wurtzite GaN (P63mc), Cu on Ga's site, charge 0, spin 1, about Cs symmetry, nucleus: Ga with 4 N at 1.94 to 1.95 Å, 3.23 Å from the atom with the most spin, mean of 2 alike
functional: r²SCAN on HSE06 geometries
remark: the isotropic part lacks core polarization; in a test radical the isotropic part was over 25% off the all-electron value
Fermi contact term for ⁶⁹Ga: -27.2 MHz
axial hyperfine coupling constant b of ⁶⁹Ga (with A∥ = a + 2b): -0.63 MHz